Task: estimate the RPBE result for cesium titanium trichloride in P6_3/mmc (remark: doubtful).
Answer: net magnetic moment μ 0.24 μ_B/atom